Simulation summary

layered perovskite Sr2TiO4 (Ruddlesden-Popper) with 2 La in place of Sr and 2 Sc in place of Ti for every 4 formula units, lowest arrangement found, stress-free, space group Pc | DFT (PBEsol) (remark: not checked against measurements) | frequency of the lowest optical mode at Γ in the 28-atom cell without LO-TO splitting 74 1/cm | maximum optical phonon frequency at Γ (28-atom cell, LO–TO splitting neglected) 770 1/cm
rutile phase of TiO2, film orientation: (101), biaxial strain: -2%, SG: P21/c | DFT (PBEsol) (remark: not checked against measurements) | frequency of the lowest optical mode at Γ in the 24-atom cell without LO-TO splitting 44 1/cm | maximum optical phonon frequency at Γ (24-atom cell, LO–TO splitting neglected) 826 1/cm
(La, Mo) co-doped anatase TiO2 (2 La_Ti + 1 Mo_Ti in 8 f.u.), most favorable arrangement found, P1 symmetry, no external stress | DFT (PBEsol) (remark: not checked against measurements; the anatase cell is probably only metastable; the anatase cell is partly reconstructed) | frequency of the lowest optical mode at Γ in the 24-atom cell without LO-TO splitting 46 1/cm | maximum optical phonon frequency at Γ (24-atom cell, LO–TO splitting neglected) 856 1/cm
perovskite-phase CaZrO3, film orientation: (001), biaxial strain: +2%, SG: P21/m | DFT (PBEsol) (remark: not checked against measurements) | frequency of the lowest optical mode at Γ in the 20-atom cell without LO-TO splitting 58 1/cm | maximum optical phonon frequency at Γ (20-atom cell, LO–TO splitting neglected) 744 1/cm
perovskite SrTiO3, (110) film at -1% biaxial strain, space group Cm | DFT (PBEsol) (remark: not checked against measurements; its symmetry isn't settled) | frequency of the lowest optical mode at Γ in the 20-atom cell without LO-TO splitting 25 1/cm | maximum optical phonon frequency at Γ (20-atom cell, LO–TO splitting neglected) 831 1/cm
perovskite SrHfO3 with 4 Ba for Sr in 8 formula units, one quasi-random cell, stress-free, space group Pmm2 | DFT (PBEsol) (remark: not checked against measurements) | frequency of the lowest optical mode at Γ in the 40-atom cell without LO-TO splitting 37 1/cm | maximum optical phonon frequency at Γ (40-atom cell, LO–TO splitting neglected) 816 1/cm
SrTiO3 (perovskite, 4 f.u. cell, 3 Ba in place of Sr), lowest arrangement found, (111) film at +2% biaxial strain, space group Pm | DFT (PBEsol) (remark: not checked against measurements; for one orientation of the dopants) | frequency of the lowest optical mode at Γ in the 20-atom cell without LO-TO splitting 77 1/cm | maximum optical phonon frequency at Γ (20-atom cell, LO–TO splitting neglected) 768 1/cm
Ba-substituted rutile TiO2 with interstitial hydrogen (8-f.u. supercell, 1 Ba_Ti, 2 H_i), lowest-energy configuration in the search, zero-stress geometry, symmetry Cm | DFT (PBEsol) (remark: not checked against measurements; the rutile cell is partly reconstructed) | frequency of the lowest optical mode at Γ in the 26-atom cell without LO-TO splitting 69 1/cm | maximum optical phonon frequency at Γ (26-atom cell, LO–TO splitting neglected) 3523 1/cm
perovskite-phase SrTiO3, pseudomorphic (001) layer on CaRuO3, I4cm symmetry | DFT (PBEsol) (remark: not checked against measurements) | frequency of the lowest optical mode at Γ in the 20-atom cell without LO-TO splitting 90 1/cm | maximum optical phonon frequency at Γ (20-atom cell, LO–TO splitting neglected) 838 1/cm
BaTiO3 (perovskite, 8 f.u. cell, 4 Zr in place of Ti), one quasi-random cell, stress-free, space group Cc | DFT (PBEsol) (remark: not checked against measurements) | frequency of the lowest optical mode at Γ in the 40-atom cell without LO-TO splitting 55 1/cm | maximum optical phonon frequency at Γ (40-atom cell, LO–TO splitting neglected) 831 1/cm
SrZrO3 (perovskite, 8 f.u. cell, 2 Ba in place of Sr), P21/m, one SQS, σ_ij = 0 | DFT (PBEsol) (remark: not checked against measurements) | frequency of the lowest optical mode at Γ in the 40-atom cell without LO-TO splitting 65 1/cm | maximum optical phonon frequency at Γ (40-atom cell, LO–TO splitting neglected) 780 1/cm
perovskite-phase CdHfO3, sp. gr. R3c, zero applied stress | DFT (PBEsol) (remark: not checked against measurements) | frequency of the lowest optical mode at Γ in the 20-atom cell without LO-TO splitting 58 1/cm | maximum optical phonon frequency at Γ (20-atom cell, LO–TO splitting neglected) 768 1/cm
perovskite-phase SrHfO3, film orientation: (001), biaxial strain: -2%, SG: P21/m | DFT (PBEsol) (remark: not checked against measurements) | frequency of the lowest optical mode at Γ in the 20-atom cell without LO-TO splitting 78 1/cm | maximum optical phonon frequency at Γ (20-atom cell, LO–TO splitting neglected) 838 1/cm
perovskite CaTiO3 with 2 Zr for Ti in 8 formula units, one quasi-random cell, stress-free, space group P1 | DFT (PBEsol) (remark: not checked against measurements; functionals give different space groups) | frequency of the lowest optical mode at Γ in the 40-atom cell without LO-TO splitting 44 1/cm | maximum optical phonon frequency at Γ (40-atom cell, LO–TO splitting neglected) 798 1/cm
perovskite BaTiO3 with 4 Hf for Ti in 8 formula units, one quasi-random cell, stress-free, space group Cc | DFT (PBEsol) (remark: not checked against measurements) | frequency of the lowest optical mode at Γ in the 40-atom cell without LO-TO splitting 78 1/cm | maximum optical phonon frequency at Γ (40-atom cell, LO–TO splitting neglected) 854 1/cm
a (001) superlattice of anatase TiO2 and GeO2, 3 and 1 cation planes in turn, stress-free, space group P-4m2 | DFT (PBEsol) (remark: not checked against measurements) | frequency of the lowest optical mode at Γ in the 24-atom cell without LO-TO splitting 67 1/cm | maximum optical phonon frequency at Γ (24-atom cell, LO–TO splitting neglected) 825 1/cm
perovskite-phase CaHfO3, film orientation: (110), biaxial strain: 0%, SG: P-1 | DFT (PBEsol) (remark: not checked against measurements) | frequency of the lowest optical mode at Γ in the 20-atom cell without LO-TO splitting 80 1/cm | maximum optical phonon frequency at Γ (20-atom cell, LO–TO splitting neglected) 793 1/cm
anatase polymorph of TiO2 with substitution of 1 Ti by Er and 1 O by F in every 8 formula units, lowest-energy configuration in the search, zero-stress geometry, symmetry Cm | DFT (PBEsol) (remark: not checked against measurements) | frequency of the lowest optical mode at Γ in the 24-atom cell without LO-TO splitting 32 1/cm | maximum optical phonon frequency at Γ (24-atom cell, LO–TO splitting neglected) 812 1/cm
SrTiO3 (perovskite, 8 f.u. cell, 5 Sn in place of Ti), single SQS, zero stress, space group P1 | DFT (PBEsol) (remark: not checked against measurements) | frequency of the lowest optical mode at Γ in the 40-atom cell without LO-TO splitting 59 1/cm | maximum optical phonon frequency at Γ (40-atom cell, LO–TO splitting neglected) 767 1/cm
BaTiO3 (perovskite, 8 f.u. cell, 3 Ca in place of Ba), one quasi-random cell, stress-free, space group Pmm2 | DFT (PBEsol) (remark: not checked against measurements) | frequency of the lowest optical mode at Γ in the 40-atom cell without LO-TO splitting 72 1/cm | maximum optical phonon frequency at Γ (40-atom cell, LO–TO splitting neglected) 808 1/cm
anatase-type TiO2 containing 1 titanium vacancy and 4 O-site F for every 8 formula units, most favorable arrangement found, P2 symmetry, no external stress | DFT (PBEsol) (remark: not checked against measurements) | frequency of the lowest optical mode at Γ in the 23-atom cell without LO-TO splitting 68 1/cm | maximum optical phonon frequency at Γ (23-atom cell, LO–TO splitting neglected) 814 1/cm
Zr-doped rutile TiO2 (1 Zr replacing Ti in 8 formula units), coherent (110) epilayer on MoO2 substrate, SG Cm | DFT (PBEsol) (remark: not checked against measurements; for one orientation of the dopants) | frequency of the lowest optical mode at Γ in the 24-atom cell without LO-TO splitting 40 1/cm | maximum optical phonon frequency at Γ (24-atom cell, LO–TO splitting neglected) 812 1/cm
perovskite SrTiO3 with 4 Ba for Sr in 8 formula units, one quasi-random cell, (001) film clamped to the lattice of SrRuO3, space group P42mc | DFT (PBEsol) (remark: not checked against measurements; for one orientation of the dopants) | frequency of the lowest optical mode at Γ in the 40-atom cell without LO-TO splitting 74 1/cm | maximum optical phonon frequency at Γ (40-atom cell, LO–TO splitting neglected) 805 1/cm
CaTiO3 (perovskite, 8 f.u. cell, 5 Hf in place of Ti), single SQS, zero stress, space group P1 | DFT (PBEsol) (remark: not checked against measurements) | frequency of the lowest optical mode at Γ in the 40-atom cell without LO-TO splitting 75 1/cm | maximum optical phonon frequency at Γ (40-atom cell, LO–TO splitting neglected) 805 1/cm